First-principles data

1. monoclinic MgSn2Te4Zn in P2/m: GGA-PBEsol average distance from the Zn site to its 6 nearest neighbors 2.903 Å
2. monoclinic Te4Ti2Zn in C2/m: r²SCAN average distance from the Zn site to its 6 nearest neighbors 2.857 Å
3. monoclinic AtI7Zn4 in Cm: r2SCAN+rVV10 average distance from the Zn site to its 6 nearest neighbors 2.849 Å
4. monoclinic Se6SrZn5 in C2/m: HSE06 average distance from the Zn site to its 6 nearest neighbors 2.764 Å
5. Zn4SSeTe2 in C2/m: r²SCAN average distance from the Zn site to its 6 nearest neighbors 2.742 Å
6. monoclinic Pb3S8Sn3Zn2 in Cm: GGA-PBEsol average distance from the Zn site to its 6 nearest neighbors 2.688 Å
7. Mg2Zn2S3Se in C2/m: GGA-PBEsol average distance from the Zn site to its 6 nearest neighbors 2.576 Å
8. monoclinic SeTe5Zn6 in C2/m: r²SCAN average distance from the Zn site to its 6 nearest neighbors 2.837 Å